scandium nitride (ScN) (space group P-6m2) was studied in r²SCAN, where its ρ equals 4.200 g cm⁻³, its average distance from each atom to its closest neighbor equals 2.273 Å, its unit cell dimension a equals 3.092 Å, its c-axis length equals 2.815 Å and its mean distance between the scandium site and the 6 closest atoms equals 2.273 Å. In experiments on ScN (cubic, Fm-3m), the density is 4.21 g/cm³ (theoretical (fully dense) density).